Computed values

| compound | functional | remark | activation energy (E_a) relative to the adsorbed reactant state [eV] |
|---|---|---|---|
| CH₂CH* → CH₂* + CH* on the Ni/Si-terminated NiSi(010) surface (b < a < c) | rev-vdW-DF2 | this method missed its lab check; the surface itself rearranges; the barrier may be too low, as DFT didn't follow the whole path | 1.42 |
| Rh(C₂H₅)F₅* fragmentation step giving RhF₅* + C₂H₅* on an Rh(111) slab | r2SCAN+rVV10//rev-vdW-DF2 | the same calculation in rev-vdW-DF2 missed its lab check; the energy of spin polarization is rev-vdW-DF2's; may be too high, as its change with spin is borrowed; a much lower path may exist; the slab's lower magnetic state isn't used | 1.17 |
| decomposition of surface-bound CCHCHCHCCHO to surface-bound CCCHCHCCHO and hydrogen adatom on Mo(111) | optB88-vdW//rev-vdW-DF2 | the same calculation in rev-vdW-DF2 missed its lab check | 0.33 |
| conversion of adsorbed Hf(NH₃)I₃ to adsorbed Hf(NH₂)(HI)I₂ on the Hf/N-terminated HfN(100) surface | r2SCAN+rVV10//rev-vdW-DF2 | the same calculation in rev-vdW-DF2 missed its lab check; the program warned about an electronic state | 1.66 |